Relaxed structures from a DFT study of C on Si's site near the interface of SiO2 on the polar faces of 4H-SiC (model 3)

They can include metastable forms and reference structures, such as a clean host or a free molecule. Learned potentials proposed many of the starting structures, and made any amorphous part.

A periodic cell (C92H8O62Si118), relaxed in HSE06:
280
Lattice="11.0972 0 0 -0.4268 11.089 0 -0.2774 0.1456 26.3739" pbc="T T T"
C 4.111 4.442 0.583
C 3.268 7.434 0.575
C 0.021 0.027 0.732
C 8.014 0.744 0.666
C 5.022 1.493 0.705
C 1.944 2.154 0.743
C 10.12 2.987 0.73
C 7.13 3.717 0.701
C 1.146 5.193 0.743
C 5.481 9.598 0.664
C 9.291 5.945 0.795
C 6.304 6.671 0.758
C 0.328 8.148 0.786
C 8.501 8.931 0.81
C 2.396 10.384 0.808
Si 3.705 2.716 1.24
Si 9.758 1.238 1.265
Si 6.731 1.988 1.323
Si 0.719 3.472 1.339
Si 8.845 4.219 1.326
Si 5.839 4.942 1.295
Si 2.864 5.698 1.256
Si 5.001 7.901 1.298
Si 4.174 10.854 1.273
Si -0.109 6.435 1.368
Si 8.021 7.172 1.36
Si 2.027 8.63 1.356
Si 10.219 9.421 1.398
Si 7.161 10.14 1.352
Si 1.613 0.516 1.607
C 9.734 1.27 3.191
C 6.736 2.009 3.205
C 3.729 2.752 3.163
C 0.754 3.494 3.228
C 8.863 4.231 3.217
C 5.864 4.969 3.188
C 2.895 5.719 3.168
C -0.089 6.455 3.248
C 8.021 7.205 3.237
C 5.015 7.93 3.193
C 2.05 8.661 3.245
C 7.17 10.149 3.228
C 4.174 10.879 3.189
C 10.183 9.421 3.275
C 1.62 0.538 3.399
Si 6.31 0.29 3.843
Si 8.45 2.506 3.835
Si 5.447 3.25 3.817
Si 2.468 3.997 3.824
Si 7.584 5.469 3.837
Si 4.594 6.208 3.827
Si 6.731 8.427 3.846
Si 3.353 1.043 3.877
Si 0.319 1.79 3.898
Si 10.575 4.735 3.859
Si 1.623 6.942 3.859
Si 9.735 7.695 3.875
Si 3.753 9.165 3.852
Si 0.777 9.883 3.933
Si 8.886 10.65 3.863
C 6.326 0.313 5.737
C 8.463 2.532 5.732
C 5.468 3.275 5.716
C 2.486 4.021 5.726
C 7.602 5.494 5.731
C 4.612 6.235 5.723
C 6.746 8.448 5.738
C 3.764 9.193 5.747
C 3.353 1.065 5.763
C 0.344 1.808 5.777
C 10.596 4.761 5.75
C 1.637 6.972 5.752
C 9.744 7.717 5.763
C 0.785 9.921 5.806
C 8.892 10.669 5.756
Si 6.753 2.046 6.348
Si 5.894 5.006 6.346
Si 1.636 0.577 6.395
Si 9.74 1.309 6.38
Si 3.768 2.798 6.363
Si 0.782 3.538 6.378
Si 8.89 4.266 6.356
Si 2.914 5.746 6.366
Si -0.068 6.491 6.38
Si 8.035 7.224 6.363
Si 5.041 7.959 6.364
Si 2.068 8.695 6.4
Si 10.169 9.441 6.404
Si 7.183 10.173 6.368
Si 4.198 10.917 6.376
C 6.766 2.067 8.233
C 3.776 2.821 8.244
C 8.911 4.293 8.239
C 5.906 5.031 8.231
C 8.055 7.249 8.246
C 1.644 0.604 8.287
C 9.757 1.329 8.257
C 0.798 3.562 8.266
C 2.922 5.774 8.253
C -0.05 6.525 8.268
C 5.051 7.98 8.251
C 2.076 8.726 8.287
C 10.185 9.47 8.294
C 7.199 10.189 8.256
C 4.205 10.938 8.257
Si 7.2 3.807 8.845
Si -0.067 0.112 8.926
Si 8.054 0.834 8.867
Si 5.051 1.587 8.864
Si 2.081 2.338 8.906
Si 10.188 3.055 8.878
Si 4.197 4.548 8.878
Si 1.222 5.294 8.902
Si 9.343 6.028 8.876
Si 6.351 6.762 8.862
Si 3.349 7.493 8.909
Si 0.372 8.251 8.934
Si 8.487 8.967 8.915
Si 5.489 9.706 8.879
Si 2.5 10.459 8.907
C 8.064 0.844 10.743
C 5.056 1.608 10.743
C 7.217 3.835 10.718
C 6.373 6.788 10.738
C -0.061 0.145 10.836
C 2.098 2.375 10.807
C 10.202 3.068 10.762
C 4.2 4.581 10.766
C 1.229 5.325 10.796
C 9.376 6.054 10.758
C 3.353 7.518 10.813
C 0.394 8.292 10.85
C 8.514 8.978 10.827
C 5.5 9.719 10.764
C 2.509 10.495 10.8
Si 6.781 2.097 11.287
Si 8.944 4.328 11.333
Si 5.923 5.072 11.319
Si 1.657 0.655 11.425
Si 9.731 1.374 11.447
Si 3.824 2.87 11.427
Si 0.797 3.605 11.406
Si -0.029 6.565 11.449
Si 8.083 7.232 11.421
Si 5.078 7.988 11.383
Si 7.214 10.211 11.384
Si 4.234 10.966 11.381
Si 2.921 5.801 11.46
Si 2.11 8.789 11.472
Si 10.211 9.519 11.507
C 6.79 2.091 13.1
C 5.908 5.101 13.148
C 8.993 4.359 13.17
C 1.669 0.725 13.307
C 0.789 3.646 13.285
C 8.101 7.197 13.331
C 5.094 7.964 13.258
C 7.214 10.197 13.26
C 4.267 10.979 13.267
C 9.692 1.409 13.395
C 3.876 2.908 13.36
C 2.908 5.815 13.41
C 0.003 6.612 13.359
C 2.159 8.852 13.393
C 10.237 9.569 13.469
Si 6.402 0.424 13.781
Si 3.441 1.166 13.832
Si 6.814 8.429 13.813
Si 0.318 1.947 13.885
Si 8.351 2.757 13.878
Si 5.714 3.401 13.874
Si 10.614 4.899 13.916
Si 7.602 5.369 13.885
Si 4.659 6.238 13.903
Si 2.494 4.049 13.973
Si 1.693 7.156 14.03
Si 9.779 7.793 13.992
Si 3.937 9.251 13.953
Si 0.9 10.129 14.046
Si 8.857 10.753 13.997
C 7.215 3.831 15.112
O 6.55 0.617 15.399
O 3.55 1.117 15.446
O 6.805 8.247 15.429
O 0.215 2.161 15.503
O 4.676 5.997 15.54
H 9.74 7.761 15.471
O 2.296 3.804 15.608
O 10.443 5.061 15.569
O 1.726 7.507 15.647
O 4.337 9.155 15.583
O 8.553 10.736 15.631
O 1.168 10.453 15.676
H 7.214 3.814 16.198
Si 2.581 0.399 16.499
Si 1.253 2.903 16.508
Si 5.667 8.726 16.467
Si 7.199 11.12 16.455
Si -0.318 5.24 17.149
Si 4.513 6.18 17.145
O 6.407 9.936 17.239
O 1.877 1.637 17.298
Si 1.759 7.473 17.285
O 7.984 1.148 17.545
O 0.527 3.906 17.541
O 5.393 7.507 17.491
O 0.455 6.585 17.597
O 3.119 10.774 17.562
O 3.032 6.549 17.651
O 4.937 4.827 17.924
O 9.471 5.387 18.098
O 1.75 8.815 18.256
O 6.586 2.988 18.775
Si 2.708 10.042 18.931
Si 7.397 1.606 18.96
Si 5.261 3.831 19.165
O 4.081 2.758 19.503
O 6.44 0.477 19.637
O 3.912 9.205 19.596
Si 9.452 5.794 19.665
O 2.834 0.296 19.933
O 8.673 1.813 19.934
O 7.896 6.019 20.011
O 10.182 7.222 20.072
O 10.21 4.59 20.44
O 5.611 4.766 20.453
Si 3.509 1.679 20.608
O 5.682 7.402 20.621
C 0.049 7.803 20.784
O 0.208 8.985 20.808
Si 6.523 6.043 20.86
Si 4.597 8.565 20.913
Si 6.075 0.283 21.214
O 4.739 1.131 21.515
Si 8.756 1.565 21.52
O 0.809 6.933 21.457
O 5.39 9.813 21.607
O 2.663 2.636 21.655
O 3.381 7.912 21.769
O 9.909 0.52 21.951
O 7.327 0.949 22.012
Si 10.225 4.156 21.998
O 2.637 5.388 22.104
O 9.156 2.962 22.224
Si 2.22 6.946 22.334
O 6.972 5.939 22.415
O 0.579 3.802 22.592
Si 2.205 3.889 22.604
O 9.618 5.425 22.777
O 8.79 9.495 23.278
Si 8.208 5.796 23.437
Si 9.457 10.961 23.423
O 1.941 7.411 23.893
O 2.795 3.899 24.142
O -0.166 11.067 24.082
O 8.543 7.149 24.215
O 8.94 0.686 24.444
Si 8.037 8.634 24.414
O 6.431 8.579 24.514
O 5.331 4.113 24.61
O 7.878 4.758 24.598
O 3.938 8.974 24.637
O 7.085 2.339 24.675
O 4 6.269 24.709
O 5.871 11.04 24.678
Si 3.135 7.61 25.036
Si 3.906 4.685 25.066
Si 7.529 0.903 25.189
Si 6.773 3.791 25.235
Si 5.334 9.596 25.182
Si 0.797 0.385 25.545
O 1.341 1.952 25.717
O 8.555 9.279 25.793
O 1.724 10.544 25.773
H 4.759 1.628 25.981
H 9.877 3.171 26.007
H 0.809 5.337 26.019
H 6.051 6.822 26.037
H 9.04 6.112 26.08
H 0.046 8.306 26.063

A periodic cell (C92H8O62Si118, charge -1, net moment 1 μB), relaxed in HSE06:
280
Lattice="11.0972 0 0 -0.4268 11.089 0 -0.2774 0.1456 26.3739" pbc="T T T"
C 4.114 4.508 0.626
C 3.283 7.495 0.64
C 8.031 0.79 0.677
C 5.025 1.527 0.711
C 10.126 3.017 0.737
C 7.119 3.756 0.706
C 5.511 9.645 0.697
C 0.037 0.057 0.759
C 1.953 2.186 0.754
C 1.155 5.228 0.761
C 9.295 5.971 0.809
C 6.31 6.709 0.783
C 0.337 8.176 0.807
C 8.513 8.975 0.827
C 2.409 10.416 0.847
Si 3.71 2.758 1.24
Si 9.769 1.266 1.278
Si 6.733 2.022 1.321
Si 0.725 3.502 1.342
Si 8.84 4.243 1.325
Si 5.84 4.981 1.319
Si 2.865 5.747 1.289
Si 5.016 7.945 1.328
Si 4.187 10.884 1.289
Si -0.105 6.46 1.378
Si 8.027 7.205 1.362
Si 2.029 8.666 1.396
Si 10.229 9.449 1.413
Si 7.179 10.184 1.372
Si 1.623 0.549 1.627
C 9.73 1.278 3.204
C 6.727 2.018 3.209
C 3.722 2.763 3.17
C 0.747 3.5 3.235
C 8.854 4.237 3.221
C 5.858 4.981 3.208
C 2.885 5.733 3.196
C 8.017 7.216 3.244
C 5.014 7.944 3.218
C 7.169 10.163 3.246
C 4.169 10.888 3.205
C -0.097 6.462 3.261
C 2.04 8.671 3.277
C 10.178 9.428 3.291
C 1.615 0.546 3.418
Si 8.44 2.509 3.837
Si 5.437 3.255 3.822
Si 2.459 4.002 3.832
Si 7.577 5.475 3.841
Si 4.585 6.217 3.841
Si 6.302 0.296 3.851
Si 3.346 1.049 3.886
Si 0.311 1.795 3.907
Si 10.565 4.737 3.861
Si 1.611 6.947 3.878
Si 9.727 7.699 3.882
Si 6.727 8.434 3.856
Si 3.745 9.171 3.868
Si 8.881 10.655 3.874
Si 0.768 9.89 3.95
C 6.304 0.293 5.742
C 8.44 2.511 5.734
C 5.445 3.255 5.72
C 2.466 4 5.732
C 7.582 5.475 5.734
C 4.592 6.217 5.733
C 6.726 8.429 5.745
C 3.333 1.045 5.771
C 0.323 1.788 5.784
C 10.576 4.74 5.752
C 1.615 6.953 5.766
C 9.724 7.697 5.769
C 3.744 9.175 5.759
C 0.763 9.904 5.82
C 8.872 10.649 5.764
Si 6.727 2.021 6.348
Si 5.872 4.982 6.346
Si 1.614 0.555 6.402
Si 9.716 1.286 6.381
Si 3.745 2.772 6.366
Si 0.761 3.514 6.381
Si 8.868 4.242 6.352
Si 2.892 5.721 6.372
Si -0.092 6.466 6.384
Si 8.013 7.201 6.364
Si 5.019 7.937 6.369
Si 2.045 8.672 6.408
Si 10.146 9.418 6.41
Si 7.161 10.149 6.37
Si 4.175 10.895 6.382
C 6.727 2.017 8.228
C 3.739 2.769 8.242
C 8.879 4.246 8.229
C 5.872 4.983 8.227
C 8.02 7.203 8.242
C 1.61 0.557 8.293
C 9.722 1.281 8.254
C 0.767 3.512 8.266
C 2.891 5.723 8.256
C -0.086 6.476 8.268
C 5.017 7.934 8.252
C 2.041 8.678 8.291
C 10.149 9.422 8.296
C 7.162 10.141 8.253
C 4.168 10.892 8.26
Si 7.167 3.751 8.829
Si 10.995 0.06 8.927
Si 8.015 0.781 8.858
Si 5.01 1.536 8.867
Si 2.047 2.284 8.916
Si 10.153 3.003 8.87
Si 4.162 4.484 8.873
Si 1.186 5.239 8.897
Si 9.303 5.976 8.869
Si 6.315 6.711 8.857
Si 3.313 7.441 8.909
Si 0.335 8.198 8.934
Si 8.448 8.915 8.913
Si 5.45 9.658 8.879
Si 2.462 10.407 8.913
C 8.011 0.768 10.726
C 5.002 1.533 10.746
C 10.155 2.993 10.746
C 7.177 3.751 10.69
C 9.321 5.98 10.745
C 6.324 6.714 10.727
C -0.108 0.07 10.832
C 2.051 2.295 10.82
C 4.159 4.48 10.755
C 1.182 5.244 10.783
C 3.304 7.437 10.808
C 0.341 8.215 10.843
C 8.46 8.904 10.819
C 5.446 9.651 10.758
C 2.458 10.416 10.803
Si 6.73 2.019 11.275
Si 8.894 4.247 11.312
Si 5.886 4.981 11.283
Si 1.608 0.571 11.441
Si 9.673 1.294 11.425
Si 0.744 3.526 11.401
Si 2.888 5.696 11.43
Si -0.085 6.479 11.428
Si 8.029 7.156 11.419
Si 5.028 7.918 11.371
Si 7.159 10.136 11.375
Si 4.176 10.893 11.389
Si 3.771 2.775 11.463
Si 2.055 8.706 11.472
Si 10.153 9.44 11.498
C 6.725 1.996 13.081
C 8.928 4.261 13.138
C 5.872 4.983 13.09
C 5.035 7.879 13.237
C 7.144 10.108 13.243
C 1.602 0.611 13.324
C 9.615 1.307 13.348
C 0.715 3.543 13.272
C 2.888 5.668 13.347
C -0.061 6.498 13.322
C 8.037 7.106 13.336
C 4.194 10.885 13.269
C 3.808 2.777 13.438
C 2.084 8.734 13.399
C 10.156 9.468 13.443
Si 6.331 0.331 13.764
Si 0.234 1.832 13.849
Si 4.643 6.133 13.823
Si 6.748 8.346 13.816
Si 3.361 1.02 13.935
Si 8.289 2.659 13.852
Si 5.659 3.304 13.87
Si 10.532 4.794 13.905
Si 7.543 5.266 13.863
Si 1.664 6.976 13.918
Si 3.863 9.157 13.947
Si 2.405 3.927 13.998
Si 9.727 7.692 13.977
Si 8.781 10.661 13.981
Si 0.798 10.006 14.051
C 7.166 3.736 15.085
O 6.465 0.542 15.375
O 0.033 2.02 15.446
O 4.87 5.904 15.422
O 6.72 8.215 15.434
O 3.404 0.796 15.549
O 10.275 4.972 15.546
O 1.812 7.031 15.519
H 9.722 7.669 15.457
O 2.084 3.677 15.619
O 4.249 9.115 15.568
O 8.463 10.654 15.608
O 0.945 10.278 15.686
H 7.161 3.73 16.169
Si 7.118 11.071 16.443
Si 1.026 2.75 16.5
Si 5.565 8.692 16.464
Si 2.321 0.196 16.608
Si 4.741 5.968 17.03
Si 10.603 5.068 17.146
Si 1.997 6.752 17.086
O 6.314 9.899 17.239
O 1.663 1.512 17.271
O 3.198 5.729 17.395
O 7.927 1.155 17.452
O 0.127 3.621 17.513
O 5.227 7.466 17.452
O 0.618 6.139 17.555
O 5.586 4.83 17.752
O 2.323 8.072 17.864
O 2.519 10.543 17.861
O 9.421 5.602 18.123
Si 7.574 1.616 18.946
Si 2.44 9.312 18.87
O 7.036 3.13 18.971
Si 5.721 4.057 19.182
O 6.496 0.621 19.623
O 4.432 3.222 19.57
Si 9.653 6.256 19.62
O 3.838 9.188 19.65
O 8.961 1.55 19.782
O 10.569 7.612 19.792
O 1.106 9.182 19.824
O 8.179 6.729 20.081
O 2.797 1.151 20.298
O 6.041 5.185 20.296
C 0.687 7.972 20.29
O 10.334 5.066 20.483
Si 3.743 2.258 20.767
O 5.793 7.762 20.778
Si 6.776 6.491 20.853
Si 4.6 8.837 21.022
Si 6.143 0.593 21.22
Si 8.978 1.575 21.388
O 5.08 1.705 21.607
O 5.284 10.171 21.633
O 0.777 7.89 21.66
O 3.187 3.398 21.836
O 7.552 1.027 21.942
O 9.307 3.07 21.891
Si 10.323 4.318 21.915
O 10.099 0.595 22.003
O 3.474 8.217 22.009
O 2.364 5.868 22.188
O 7.166 6.212 22.404
O 0.67 3.896 22.467
Si 2.139 7.433 22.46
Si 2.227 4.324 22.663
O 9.698 5.379 22.954
O 8.753 9.605 23.295
Si 8.297 5.909 23.49
Si 9.497 11.034 23.45
O 1.906 7.702 24.071
O -0.14 11.024 24.14
O 2.625 4.297 24.268
O 8.687 7.243 24.297
Si 8.079 8.701 24.44
O 9.017 0.814 24.471
O 5.244 4.145 24.649
O 7.751 4.916 24.614
O 6.472 8.601 24.562
O 7.108 2.424 24.686
O 3.977 9.111 24.719
O 5.963 11.087 24.691
O 4.055 6.441 24.784
Si 3.882 4.856 25.124
Si 3.161 7.761 25.122
Si 7.586 0.989 25.189
Si 6.718 3.866 25.228
Si 5.403 9.661 25.212
Si 0.823 0.397 25.572
O 1.364 1.967 25.732
O 8.565 9.382 25.818
O 1.743 10.558 25.817
H 4.758 1.652 25.987
H 9.883 3.186 26.014
H 0.835 5.369 26.037
H 9.048 6.142 26.095
H 6.047 6.859 26.062
H 0.07 8.333 26.085

A periodic cell (C92H8O62Si118, charge -2), relaxed in HSE06:
280
Lattice="11.0972 0 0 -0.4268 11.089 0 -0.2774 0.1456 26.3739" pbc="T T T"
C 4.116 4.524 0.597
C 3.286 7.513 0.637
C 8.036 0.8 0.675
C 5.028 1.538 0.705
C 1.955 2.197 0.749
C 10.13 3.027 0.737
C 7.125 3.773 0.692
C 5.516 9.66 0.711
C 0.036 0.069 0.758
C 1.157 5.239 0.757
C 9.297 5.982 0.805
C 6.314 6.722 0.786
C 0.34 8.187 0.804
C 8.515 8.979 0.825
C 2.408 10.43 0.841
Si 3.714 2.774 1.222
Si 9.771 1.275 1.275
Si 6.739 2.035 1.307
Si 0.728 3.513 1.339
Si 8.842 4.254 1.318
Si 5.841 4.991 1.304
Si 2.87 5.76 1.274
Si 5.02 7.957 1.327
Si 4.188 10.896 1.286
Si -0.103 6.47 1.371
Si 8.03 7.214 1.365
Si 2.031 8.678 1.391
Si 10.23 9.459 1.407
Si 7.186 10.195 1.371
Si 1.623 0.559 1.621
C 9.733 1.284 3.204
C 6.731 2.026 3.202
C 3.725 2.771 3.161
C 0.751 3.507 3.234
C 8.857 4.243 3.218
C 5.86 4.986 3.2
C 2.889 5.739 3.188
C 8.021 7.221 3.247
C 5.017 7.949 3.22
C 7.176 10.168 3.247
C 4.172 10.896 3.204
C -0.093 6.467 3.258
C 2.043 8.678 3.276
C 10.182 9.434 3.289
C 1.618 0.553 3.414
Si 6.307 0.302 3.846
Si 8.443 2.514 3.834
Si 5.44 3.26 3.815
Si 2.464 4.008 3.826
Si 7.579 5.478 3.838
Si 4.589 6.221 3.837
Si 3.349 1.057 3.881
Si 0.315 1.801 3.905
Si 10.568 4.742 3.858
Si 1.615 6.951 3.874
Si 9.732 7.703 3.882
Si 6.731 8.439 3.856
Si 3.748 9.177 3.867
Si 0.771 9.895 3.948
Si 8.886 10.659 3.874
C 6.309 0.293 5.739
C 8.445 2.511 5.733
C 5.45 3.255 5.716
C 2.471 4 5.73
C 7.585 5.474 5.734
C 4.595 6.216 5.731
C 6.731 8.429 5.747
C 3.337 1.046 5.768
C 0.328 1.789 5.784
C 10.58 4.74 5.752
C 1.62 6.952 5.765
C 9.729 7.697 5.771
C 3.748 9.174 5.76
C 0.768 9.903 5.82
C 8.878 10.648 5.765
Si 6.732 2.02 6.345
Si 5.874 4.981 6.346
Si 1.619 0.554 6.402
Si 9.722 1.284 6.381
Si 3.75 2.773 6.365
Si 0.767 3.514 6.382
Si 8.872 4.242 6.353
Si 2.897 5.72 6.373
Si -0.087 6.465 6.386
Si 8.017 7.199 6.366
Si 5.023 7.936 6.371
Si 2.049 8.67 6.409
Si 10.152 9.416 6.413
Si 7.166 10.149 6.37
Si 4.181 10.894 6.381
C 6.733 2.011 8.225
C 3.745 2.765 8.243
C 8.884 4.242 8.23
C 5.874 4.978 8.228
C 8.025 7.197 8.245
C 1.616 0.55 8.292
C 9.728 1.274 8.253
C 0.774 3.507 8.267
C 2.895 5.717 8.259
C -0.079 6.47 8.271
C 5.021 7.928 8.254
C 2.046 8.67 8.294
C 10.155 9.415 8.299
C 7.168 10.135 8.254
C 4.174 10.886 8.258
Si 7.168 3.745 8.828
Si 11.002 0.052 8.932
Si 8.021 0.775 8.86
Si 5.016 1.529 8.868
Si 2.054 2.276 8.918
Si 10.159 2.996 8.87
Si 4.165 4.478 8.883
Si 1.192 5.232 8.907
Si 9.311 5.972 8.874
Si 6.319 6.704 8.862
Si 3.318 7.432 8.917
Si 0.34 8.19 8.944
Si 8.454 8.909 8.919
Si 5.456 9.651 8.882
Si 2.469 10.398 8.913
C 8.019 0.758 10.726
C 5.01 1.522 10.744
C 10.163 2.98 10.741
C 7.175 3.742 10.683
C 6.329 6.703 10.732
C 2.061 2.277 10.819
C 4.159 4.47 10.768
C 1.188 5.231 10.795
C 9.329 5.973 10.75
C 3.31 7.422 10.816
C 8.466 8.893 10.824
C 5.455 9.639 10.76
C 2.468 10.4 10.799
C -0.527 11.145 10.836
C 0.347 8.201 10.854
Si 6.737 2.01 11.275
Si 8.894 4.235 11.298
Si 5.887 4.971 11.294
Si 1.621 0.55 11.444
Si 9.682 1.284 11.429
Si 0.754 3.505 11.403
Si 8.035 7.145 11.43
Si 5.034 7.906 11.382
Si 7.167 10.127 11.384
Si 4.184 10.882 11.389
Si 3.778 2.758 11.474
Si 2.888 5.686 11.459
Si -0.076 6.466 11.454
Si 2.062 8.692 11.48
Si 10.159 9.427 11.515
C 6.734 1.984 13.077
C 8.923 4.243 13.108
C 5.872 4.972 13.1
C 5.042 7.867 13.244
C 1.62 0.578 13.32
C 9.628 1.294 13.347
C 0.73 3.508 13.267
C 8.041 7.092 13.345
C 7.154 10.098 13.251
C 4.207 10.871 13.262
C 3.818 2.75 13.449
C 2.885 5.655 13.387
C -0.05 6.473 13.356
C 2.095 8.719 13.393
C 10.16 9.449 13.462
Si 6.339 0.322 13.767
Si 0.258 1.793 13.845
Si 8.299 2.649 13.847
Si 4.645 6.122 13.847
Si 6.753 8.336 13.832
Si 5.669 3.289 13.878
Si 10.531 4.742 13.883
Si 7.552 5.248 13.863
Si 3.87 9.148 13.95
Si 3.373 0.986 13.955
Si 2.414 3.895 14.017
Si 1.672 6.981 13.983
Si 9.73 7.667 14.005
Si 8.787 10.656 14
Si 0.811 9.978 14.063
C 7.179 3.722 15.082
O 6.462 0.556 15.371
O 0.113 1.894 15.445
O 4.867 5.91 15.443
O 6.723 8.224 15.447
O 10.221 4.765 15.486
H 9.712 7.634 15.483
O 3.427 0.703 15.562
O 2.117 3.597 15.626
O 1.85 7.188 15.577
O 4.26 9.135 15.564
O 8.456 10.692 15.621
O 0.971 10.216 15.695
H 7.19 3.733 16.167
Si 1.078 2.644 16.515
Si 5.57 8.718 16.476
Si 7.113 11.114 16.463
Si 1.933 11.179 16.648
Si 10.527 4.875 17.098
Si 4.686 6.011 17.051
Si 1.874 6.768 17.15
O 6.312 9.932 17.242
O 1.736 1.425 17.298
O 0.543 5.973 17.342
O 3.142 5.803 17.401
O 7.886 1.225 17.453
O 0.137 3.473 17.497
O 5.184 7.508 17.456
O 5.515 4.871 17.781
O 2.518 10.401 17.908
O 9.282 5.274 17.991
O 2.038 7.971 18.156
Si 7.534 1.702 18.953
O 6.956 3.198 19.011
Si 2.45 9.244 19.033
Si 5.602 4.075 19.203
O 10.345 7.467 19.332
Si 9.564 6.158 19.421
O 4.338 3.155 19.478
O 6.458 0.686 19.605
O 3.939 9.088 19.638
O 8.913 1.644 19.793
O 8.023 6.303 19.966
O 10.294 4.957 20.346
O 1.401 9.362 20.272
O 2.57 1.301 20.414
O 5.734 5.17 20.389
O 5.96 7.791 20.743
Si 3.636 2.338 20.766
Si 6.718 6.368 20.84
Si 4.754 8.822 21.005
Si 6.101 0.659 21.199
Si 8.933 1.649 21.402
C 1.053 8.777 21.43
O 4.969 1.708 21.573
O 5.334 10.211 21.597
O 3.22 3.603 21.773
Si 10.312 4.363 21.814
O 7.481 1.145 21.939
O 10.029 0.622 21.984
O 9.294 3.108 21.963
O 0.049 9.09 22.003
O 2.176 6.038 22.09
O 3.745 8.156 22.087
O 0.662 3.958 22.419
O 7.106 6.137 22.41
Si 2.253 7.615 22.401
Si 2.185 4.477 22.579
O 9.713 5.468 22.843
O 8.675 9.637 23.304
Si 8.306 5.9 23.433
Si 9.482 11.034 23.415
O 1.961 7.781 24.033
O -0.161 11.053 24.133
O 2.635 4.448 24.188
O 8.64 7.234 24.278
Si 8.056 8.696 24.435
O 9.023 0.832 24.466
O 5.274 4.215 24.63
O 7.841 4.871 24.586
O 6.451 8.597 24.599
O 7.065 2.421 24.697
O 5.975 11.095 24.695
O 4.104 6.511 24.799
O 3.964 9.187 24.752
Si 3.899 4.92 25.078
Si 3.176 7.811 25.111
Si 7.597 1 25.178
Si 6.743 3.891 25.202
Si 5.408 9.684 25.227
Si 0.808 0.419 25.556
O 1.357 1.989 25.729
O 8.572 9.364 25.818
O 1.732 10.582 25.815
H 4.766 1.659 25.981
H 9.886 3.195 26.014
H 0.836 5.375 26.033
H 9.039 6.155 26.089
H 6.053 6.88 26.067
H 0.073 8.345 26.081
